First-principles data

## Ag2CuSn in P3m1, No. 156
GGA-PBE results
average volume per atom: 18.7 Å³/atom

## Zn3WN4 in Pmn21
MACE-MPA-0 (machine-learned potential) results
E_form: -0.29 eV atom⁻¹